Calculated properties

Formula & Case & Method & Remark & ΔBE(Zr 3d5/2) vs. the substrate peak [eV] & Zr 3d5/2 CLS in the initial-state approximation, relative to the substrate peak [eV] & Final-state component of the Zr 3d5/2 CLS (referenced to the substrate line) [eV] \\
\hline
bare m-ZrO₂(1̄11) surface & surface Zr atom (bonded to 6 O, and to Cl of the adsorbate; 0.9 Å below the adsorbate-free surface's top heavy atom) beside the adsorbed product of the step MoO2Cl2 → MoO2Cl* + Cl*, adsorbed at a surface density of 0.75 × 10¹⁴ per cm² & r²SCAN ΔSCF on r²SCAN+rVV10 geometries & its lab check passed, but had no case like this; the product may have lower forms; less sure for a transition metal in a compound & 0.39 & 0.41 & -0.02 \\